{"compound": "ordered TiGe₀.₇₅Si₀.₂₅", "space_group": "P2₁/m", "method": "r2SCAN meta-GGA", "percent a-axis strain at 1% volumetric strain": 0.31, "percentage b-axis strain at 1% volumetric strain": 0.29, "% change in c per 1% change in cell volume": 0.40}
{"compound": "SrTa2O6", "space_group": "P4/mmm", "method": "r2SCAN meta-GGA", "percent a-axis strain at 1% volumetric strain": 0.34, "% change in c per 1% change in cell volume": 0.32}
{"compound": "Nb₃Ba₄O₁₂", "space_group": "P6₃mc", "method": "r2SCAN meta-GGA", "percent a-axis strain at 1% volumetric strain": 0.28, "% change in c per 1% change in cell volume": 0.43}
{"compound": "W₂InAgO₈", "space_group": "P2/c", "method": "r2SCAN meta-GGA", "percent a-axis strain at 1% volumetric strain": 0.35, "percentage b-axis strain at 1% volumetric strain": 0.45, "% change in c per 1% change in cell volume": 0.20}
{"compound": "Ti2CdC", "space_group": "P63/mmc", "method": "r2SCAN meta-GGA", "percent a-axis strain at 1% volumetric strain": 0.29, "% change in c per 1% change in cell volume": 0.42}
{"compound": "PtZnF₆", "space_group": "R3̄", "method": "r2SCAN meta-GGA", "percent a-axis strain at 1% volumetric strain": 0.51, "% change in c per 1% change in cell volume": -0.02}
{"compound": "AgMgY", "space_group": "P6̄2m", "method": "r2SCAN meta-GGA", "percent a-axis strain at 1% volumetric strain": 0.35, "% change in c per 1% change in cell volume": 0.30}
{"compound": "AsO₂", "space_group": "Pnma", "method": "r2SCAN+rVV10", "percent a-axis strain at 1% volumetric strain": 0.64, "percentage b-axis strain at 1% volumetric strain": 0.03, "% change in c per 1% change in cell volume": 0.32}
{"compound": "Bi₂TeS₂", "space_group": "R3m", "method": "r2SCAN+rVV10", "percent a-axis strain at 1% volumetric strain": 0.15, "% change in c per 1% change in cell volume": 0.69}
{"compound": "Ti₂Mg₃O₇", "space_group": "Cmc2₁", "method": "r2SCAN meta-GGA", "percent a-axis strain at 1% volumetric strain": 0.33, "percentage b-axis strain at 1% volumetric strain": 0.38, "% change in c per 1% change in cell volume": 0.29}
{"compound": "In₁₁Sr₃", "space_group": "Immm", "method": "r2SCAN meta-GGA", "percent a-axis strain at 1% volumetric strain": 0.28, "percentage b-axis strain at 1% volumetric strain": 0.27, "% change in c per 1% change in cell volume": 0.45}
{"compound": "Ag3BiSe4", "space_group": "C2/m", "method": "r2SCAN meta-GGA", "percent a-axis strain at 1% volumetric strain": 0.05, "percentage b-axis strain at 1% volumetric strain": 0.45, "% change in c per 1% change in cell volume": 0.50}
{"compound": "Sr4IrO6", "space_group": "R-3c", "method": "r2SCAN meta-GGA", "percent a-axis strain at 1% volumetric strain": 0.37, "% change in c per 1% change in cell volume": 0.25}
{"compound": "β-Ge₃N₄", "space_group": "P6₃/m", "method": "r2SCAN meta-GGA", "percent a-axis strain at 1% volumetric strain": 0.35, "% change in c per 1% change in cell volume": 0.30}
{"compound": "K4Ru2OCl10", "space_group": "I4/mmm", "method": "r2SCAN+rVV10", "percent a-axis strain at 1% volumetric strain": 0.39, "% change in c per 1% change in cell volume": 0.22}
{"compound": "Ta₂Ca₃O₈", "space_group": "I4₁/a", "method": "r2SCAN meta-GGA", "percent a-axis strain at 1% volumetric strain": 0.34, "% change in c per 1% change in cell volume": 0.32}